Compound & Method & Remark & Result \\
\hline
WSi$_{2}$(110) (I4/mmm) contact to BaTiO$_{3}$(11$\bar{2}$0) (R3m) & r2SCAN+rVV10 with HSE06 band edges & this method failed a lab check: a barrier's change between two metals on one substrate & n-type barrier height 0.26 eV; p-type barrier height 3.41 eV \\
Ti(0001) deposited on rock salt-structured NaF(110) & r2SCAN+rVV10 & - & interfacial separation 2.31 Å \\
Pt$_{3}$Si(11$\bar{1}$) (C2/m)/HfS$_{2}$(0001) (P$\bar{3}$m1) junction & r2SCAN+rVV10 & this method failed a lab check: work of separation & interface separation energy 0.83 J m⁻² \\
ZrNi$_{3}$(10$\bar{1}$0) (P6$_{3}$/mmc)/SiS$_{2}$(110) (Ibam) junction & r2SCAN+rVV10 & this method failed a lab check: work of separation & interface separation energy 1.63 J m⁻² \\
I4/mmm In(110) on P3221 SiO2(01-11) & r2SCAN+rVV10 & - & minimum distance across the interface d$_{min}$ 2.28 Å \\
YCo$_{5}$(0001) (P6/mmm)/TiSi$_{2}$(010) (Cmcm) junction & r2SCAN+rVV10 & - & interface separation energy 4.68 J m⁻²; minimum distance across the interface d$_{min}$ 2.24 Å; contact potential V$_{c}$ -0.86 eV \\
CoSi$_{2}$(111) (Fm$\bar{3}$m)/YOF(0001) (R$\bar{3}$m) junction & r2SCAN+rVV10 & this method failed a lab check: work of separation & interface separation energy 0.44 J m⁻² \\
Pmmn Cu3Al(001) on I-42m Cu2HgGeS4(110) & r2SCAN+rVV10 & this method failed a lab check: work of separation & interface separation energy 1.42 J m⁻² \\